Calculated properties

| Compound | Space group | System | Functional | Result |
|---|---|---|---|---|
| Ti$_2$Re (0001) surface | P$\bar{3}$m1, no. 164 | - | r²SCAN | work function φ 3.58 eV |
| Na$_6$MgCl$_8$ Suzuki phase | - | temperature: 300, mass of: Mg, mass: 112.4 | Boltzmann equation in the hybrid HSE06, with Mg's mass set to 112.4 | proportion of lattice thermal conductivity due to interband phonon tunnelling at room temperature (Boltzmann transport, HSE06, modified mass for one element) 31.63 %; four-phonon scattering fraction for heat-carrying phonons at room temperature (BTE, HSE06, one element's mass changed) 15.1 %; 50% heat accumulation mean free path Λ$_{50}$ at room temperature from the Boltzmann transport equation (HSE06, mass substitution on one element) 5.7 nm; κ$_{lat}$(300 K) along the a axis from the BTE with HSE06 force constants and mass substitution on one element 1.15 W/(m·K); BTE-calculated LTC along the b axis at room temperature using the HSE06 hybrid functional with one element assigned a different mass 1.15 W/(m·K); HSE06 phonon thermal conductivity in the c direction at room temperature from the Boltzmann transport equation with the mass of one atomic species changed 1.15 W/(m·K) |
| zinc-blende AlAs | - | - | DD-r2SCANH with spin-orbit coupling | E$_g$^dir − E$_g$ (DD-r2SCANH) 0.93 eV |
| Ni$_7$PdSi$_8$ (1$\bar{1}$1) surface | P$\bar{1}$, no. 2 | no spin | r²SCAN | surface energy 1.68 J/m2 |
| CuGa2AsS2 | I-4m2 | - | TASK | TASK-calculated energy separation between the lowest direct gap and the fundamental gap 0.00 eV |
| Sc$_3$Co$_2$In$_4$ | P$\bar{6}$, no. 174 | - | r2SCAN+rVV10 | formation energy -0.41 eV/atom |
| MoRu$_7$ | P$\bar{6}$m2, no. 187 | - | r2SCAN, with independent particles | thin-film extinction coefficient (k) at λ = 193 nm 2.84; optical constant n of the film at a wavelength of 193 nm 0.78; thickness for OD 3 at 193 nm 39 nm |
| LiNbO3-type ZnSnO3 | R3c | - | PBEsol, with HSE06's band energies | relative contribution of acoustic phonons to the resistivity for conduction electrons, to the nearest 5 per cent 5 %; electron transport lifetime τ$_{tr}$ 34 fs; μ$_e$ (best axis, full e–ph matrix elements) 260 cm²/Vs; absolute value of the Seebeck coefficient S at n = 10¹⁸ cm⁻³ (n-type, same model) 260 μV K⁻¹; n-type density-of-states effective mass from HSE06 bands 0.24 m_e; μ$_e$ ⊥ c (tetragonal, trigonal or hexagonal) 260 cm²/Vs |
| TlLaF4 | Pnma | temperature: 900, bands: hse06, carriers: electrons, doping: 19 | strained cells' stresses (r2SCAN+rVV10) | AMSET input longitudinal modulus 95 GPa |
| Ca$_3$CdO$_4$ | Pmmn, no. 59 | - | HSE06 | computed minimum direct band gap 3.77 eV |
| chalcopyrite LiInSe$_2$ | - | - | AMSET without the carriers' screening of phonons (r2SCAN's bands fitted to HSE06's, with spin-orbit coupling) | hole mobility at 600 K (AMSET) 7 cm²/Vs; AMSET-calculated p-type power factor maximized over carrier concentration at 600 K 7.6 μW/(cm K²); S (AMSET, p = 10¹⁹ cm⁻³, T = 600 K) 441 μV K⁻¹; p-type zT_max at 600 K for an assumed κ$_{lat}$ 0.35; hole mobility μ$_h$ at 600 K along the second-highest-mobility axis (AMSET) 7 cm²/Vs; hole POP scattering rate at 600 K (undoped crystal) 240.0 per ps |
| BaPtGe | P2$_1$3, no. 198 | - | r²SCAN | average interband ε$_2$ from 800 to 2500 nm 20.6; average C$_{abs}$/V of a small sphere in water (λ = 700–1350 nm) 6.2 μm² per μm³; average C$_{abs}$/V of a small sphere in water (λ = 400–700 nm) 16.8 μm² per μm³ |
| BaCuSn$_2$ (131) surface | Cmcm, no. 63 | - | r²SCAN | surface energy 0.58 J/m2 |
| Nb$_2$RuAl$_3$ (10$\bar{1}$1) surface | P6$_3$/mmc, no. 194 | - | r²SCAN | surface energy 2.26 J/m2 |
| La4GeTe3 | Cmmm | - | the Boltzmann equation for a metal (on r2SCAN's electron-phonon coupling, with PBEsol's spin-orbit correction) | electronic mean free path ℓ at room temperature from r²SCAN, with any spin–orbit coupling correction included 7.9 nm; phonon-limited electrical resistivity at room temperature (r2SCAN, including any spin-orbit correction) 37.06 uOhm cm; electrical resistivity of a square nanowire 8 nm wide at room temperature (r2SCAN, with any SOC correction) 58.2 uOhm cm; Drude relaxation time at room temperature (r2SCAN, with any spin-orbit correction) 14.0 fs; ρ$_{max}$/ρ$_{min}$ over directions (r2SCAN, SOC-corrected where applicable) 1.06; phonon-limited resistivity at room temperature along the most conductive direction (r2SCAN, with any spin-orbit correction) 35.97 uOhm cm |
| Zn$_2$OS | I$\bar{4}$2d, no. 122 | - | HSE06 | formation energy -1.19 eV/atom |